First-principles data

a-InGaZnO4 at a low density of 5.53 g/cm³, Zn atom (bonded to 3 O; 2.66 Å from the defect) at an O vacancy holding one H (charge -1; as H on metal; the missing O was bonded to 1 Ga and 3 Zn; nearest metals Zn at 2.0 Å, Ga at 2.2 Å, Zn at 2.5 Å, Zn at 2.5 Å and Zn at 2.7 Å); LAK on r²SCAN geometries (remark: such values missed their lab check; a learned potential made the glass; it may ionize in a larger cell; metals trap two of the electrons, and in HSE06 such forms are almost never as stable as charge +1); QCC C_Q for Zn-67: -18.4 MHz